Simulation summary

compound  space group  system  theory  remark  ¹⁷O A_iso [MHz]  ¹⁷O anisotropic hfi parameter (A∥ − a)/2 [MHz]  Voronoi atomic spin population ρ [electrons]  spin-up minus spin-down s occupation in the atom's PAW sphere [electrons]  integrated p spin density inside the atomic PAW sphere [electrons]
α-quartz SiO₂  P3₂21  As–F complex (As_Si–F_O), charge -1, spin 1/2, about C1 symmetry, nucleus: O with 1 Si at 1.58 Å and 1 As at 2.04 Å, 2.04 Å from the atom with the most spin  HSE  this charge is never the stable one  -33.1  -10.7  0.070  0.004  0.046